- CoPtF₆(011̄2) [R3̄, no. 148], outermost layer F, subsurface 2 F: r2SCAN+U m_loc of the uppermost Co sites 2.60 μB
- HoCoGa(101) [Pnma, no. 62], outermost layer Ho, subsurface Ga: DFT-r2SCAN (remark: 4f moments left out) m_loc of the uppermost Co sites 1.43 μB
- Cr3C [Pnma], (010) surface, ending in Cr over CrC: DFT-r2SCAN m_loc of the uppermost Cr sites 3.05 μB
- Bi₂NiO₆(001) [P4₂/mnm, no. 136], outermost layer a half layer of NiO₂, subsurface BiO₂: DFT-r2SCAN m_loc of the uppermost Ni sites 1.82 μB